AlP (F-43m) with C on 1.56% of the Al sites (3.8×10²⁰ cm⁻³) (periodic array of neutral dopants, at the undoped r2SCAN lattice, no spin-orbit coupling) was studied in TASK on r2SCAN geometries (remark: not checked against measurements), where its magnetic moment per dopant atom equals 0.94 μB, its spin magnetic moment at the C site equals 0.14 μB and its magnetic moment on the atoms neighboring C equals 0.17 μB. The band of the antisymmetric N-H stretch of hydrogen-bonded NH2 bonded to Si (one mode per cell) at the reacting site after the step N-H* + Si(nPr)(OMe)3 → N-Si(nPr)(OMe)2* + MeOH on (0001) face of beta-Si3N4 carrying 6.0 NH2 sites and 6.0 NH sites per nm² (simulation cell of 1.5 nm²) was studied in DFT-PBEsol (remark: not checked against measurements; the product may have lower forms; rough, from few k-points), where its integrated IR absorption intensity per cell, summed over both in-plane polarisations equals 250 km/mol. The band of the Si-O stretch of OH bonded to Si (mixed with the bend of OH bonded to Si; Si-O stretch of O bonded to Hf and Si; the higher in wavenumber of 2 such; 2 modes per cell) at the reacting site before the step O-H* + (O)2Hf(C5H5)(NMe2)* → (O)3Hf(C5H5)* + HNMe2 (earlier: HfCp(NMe2)3 binds at O-H and loses NMe2 as HNMe2, then the grafted group loses NMe2 as HNMe2 to another O-H) on amorphous SiO2 slab bearing 4.1 OH per square nanometer of surface (simulation cell of 1.5 nm²) was studied in DFT-PBEsol (remark: such values missed their lab check in r2SCAN+rVV10; one small patch, and a learned potential made the glass), where its intensity-weighted harmonic frequency ΣI_iω_i/ΣI_i equals 966 cm^-1. Within r2SCAN on HSE06 geometries, the magnesium–tantalum complex (Mg_Hf–Ta_Hf) in HfO2 (hafnium oxide) [Pca21] (charge 0, spin 1/2, about C1 symmetry, nucleus: O with 2 Hf at 1.99 to 2.08 Å and 1 Mg at 2.14 Å, 2.66 Å from the atom with the most spin) (remark: this charge is never the stable one; the electron may be partly the host's own; in a test radical the isotropic part was over 25% off the all-electron value) is found to have an isotropic hyperfine interaction with the oxygen-17 nucleus of -10.1 MHz and an anisotropic ¹⁷O hyperfine coupling constant b (A∥ = a + 2b) of -10.2 MHz. Within DFT (r2SCAN), Ar trapped at a vacancy of N in Ti2N [P42/mnm] (Ar next to 6 Ti) (remark: rough, from a coarse k-mesh) is found to have a relaxation volume ΔV_rel of 12.9 Å^3. The etch step *YF2 + *O + HF(g) + HF(g) → *YF2-F + *O-H + HF(g) (HF splitting its H-F bond over YF2 and O, with a second HF as the proton's relay) on fluorinated Ia-3 Y2O3(111) carrying 9.3 F per square nanometre (r(Y–O) 2.20, 2.22, 2.28 and 2.33 Å, r(Y–F) 2.29 and 2.38 Å in the initial state, 1.94 nm² cell) was studied in HSE06-D3(BJ)//r2SCAN+rVV10 (remark: one edge is a state of the slab's back; the surface has many forms, and lower ones may exist), where its calculated pre-reaction bandgap of the thin slab with surface states equals 4.44 eV, its highest occupied level of the slab relative to the vacuum level before reaction equals -6.30 eV, its slab conduction band minimum (CBM) including surface states, relative to vacuum, before reaction equals -1.87 eV, its calculated thin-slab band gap including surface states after the reaction step and removal of any gaseous product equals 4.42 eV, its vacuum-referenced energy of the slab's highest occupied state after reaction and desorption of any volatile product equals -6.63 eV and its vacuum-aligned lowest unoccupied level of the product slab, free of gaseous products equals -2.20 eV. Within LC-ωPBE-D3(BJ)/SMD//B3LYP-D4 with no outer waters, the aqueous conversion of [Hg(C2H3O2)(OH)(H2O)2] (distorted seesaw, singlet, ligand bound by 1 carboxyl O) to [Hg(C2H3O2)(OH)(H2O)] (T-shaped, singlet, ligand bound by 1 carboxyl O) (balanced by liquid water; ligand, in any protonation state: acetate) (remark: not checked against measurements) is found to have a standard Gibbs energy difference (products − reactants) at 25 °C of -11.1 kJ/mol. An O atom (neighbours Ga at 1.85 Å (which has 4 O), Ga at 2.00 Å (6 O), Zn at 2.04 Å (4 O), Zn at 2.18 Å (3 O); 2.87 Å from the defect) at an O vacancy (charge 0; the missing O was bonded to 1 Ga and 2 Zn; nearest metals Zn at 1.4 Å, Ga at 1.7 Å, Zn at 1.9 Å, Ga at 3.1 Å and Ga at 3.4 Å) in amorphous Ga-Zn oxide (Ga:Zn = 1:1) was studied in r2SCAN ΔSCF (remark: not checked against measurements; a learned potential made the glass), where its oxygen 1s core-level binding energy minus its mean value in the film without defects equals 0.13 eV. Within RPBE at r2SCAN's lattice, the aluminum–beryllium complex (Al_Ga–Be_i) in GaN (gallium nitride) (charge +2, Cs symmetry, local vibrational mode: the highest of 10 found about its light atoms) (remark: further local modes may be missing) is found to have a harmonic wavenumber ν̃ of 854 cm^-1. Within HSE06-D3(BJ) on r2SCAN+rVV10 geometries, a bilayer of H-MoSeTe (Se-Mo-Te from the bottom) on H-MoSeTe (Te-Mo-Se from the bottom) midway between AbA BaB and AbA CbC stacking (sites labeled bottom to top, uppercase for anions and lowercase for cations) (remark: not checked against measurements; sensitive to the layer spacing, which this method didn't relax) is found to have a stacking energy relative to AbA BaB of 30.07 meV per unit cell. Within rev-vdW-DF2//r2SCAN+rVV10, the reaction AsH3(g) → AsH2* + H* (dissociative adsorption; AsH2 goes to the In atom and H to the As atom) at two bonded surface atoms (bare In and bare As) on clean (110)-oriented InAs surface (surface supercell of 1.57 nm²) (remark: not checked against measurements) is found to have an adsorption energy prior to reaction, negative for binding of -0.45 eV and a reaction energy relative to the separated reactants of -0.56 eV. Within RPBE//rev-vdW-DF2, HCO adsorbed on Mo(110) precovered with 1.7 C6H6 per nm² (1.75 nm² cell) (remark: the same calculation in rev-vdW-DF2 missed its lab check on clean surfaces) is found to have a formation energy (gas-phase references: CH4, H2O, H2) of 1.02 eV.